Calculated properties

When La3Te2S in P-3m1 is calculated with DFT-r2SCAN, the ħω_ph at 50% of cumulative ρ(77 K) is 9.5 meV.
We ran DFT-r2SCAN on Ba5Al5Pb in P-6m2 and found that its (1/ρ)(dρ/dT) at 300 K is 0.35 % per K, its ρ(77 K) is 16 μΩ·cm, its 8 nm wire resistivity at 300 K along the best of three axes is 110 μΩ·cm, its current-weighted carrier mean free path ℓ (300 K) is 7.3 nm, its Drude relaxation time at 300 K is 12 fs and its electronic thermal conductivity from the Wiedemann–Franz law at 300 K is 9.0 W/m·K.